Calculated properties

Task: estimate the GGA-PBEsol result for the band of the bend of OH bonded to Si (mixed with the Si-O stretch of OH bonded to Si; 2 modes per cell) at the reacting site after the step O-H* + Si(nPr)Cl3 → O-SiCl3* + C3H8 on α-cristobalite SiO2(101) with 4.9 single silanols per nm² (1.6 nm² cell) (remark: not checked against measurements; the product may have lower forms; rough, from few k-points).
Answer: infrared intensity (per cell, summed over both in-plane directions) 240 km/mol